Computed values

monoclinic ZrO2 in P21/c, C on O's site next to N on O's site, charge +2, spin 1/2, on the O site with 3 Zr at a mean 2.09 Å and the O site with 3 Zr at a mean 2.09 Å, about C1 symmetry, nucleus: Zr with 6 O at 2.04 to 2.29 Å and 1 C at 2.41 Å, 2.41 Å from the atom with the most spin | DD-PBE0 on HSE06 geometries (remark: not checked against measurements) | ⁹¹Zr quadrupole coupling constant CQ: -32.3 MHz